Calculated properties

With r2SCAN on HSE06 geometries, we obtain for a defect pair of a B vacancy and a N-on-B antisite defect in h-boron nitride (at the measured lattice, charge 0, spin 1/2, about Cs symmetry, nucleus: B with 3 N at 1.38 to 1.55 Å, 3.7 Å from the atom with the most spin) an e²qQ/h for ¹¹B of 2.96 MHz and a Voronoi atomic spin population ρ of 0.009 electrons.